DFT results

At the PBEsol level, Ti3Rh4Ni (P4/mmm) shows an average volume per atom of 13.8 A^3/atom.